{"formula": "a-InGaZnO4 at a low density of 4.75 g/cm³", "case": "O atom (neighbours Ga at 1.82 Å (which has 4 O), In at 2.08 Å (5 O), In at 2.18 Å (5 O)), pristine, quenched model 1", "xc": "r2SCAN ΔSCF", "remark": "not checked against measurements; a learned potential made the glass", "O 1s core-level shift (CLS) from the mean O binding energy in the pristine film [eV]": 0.17}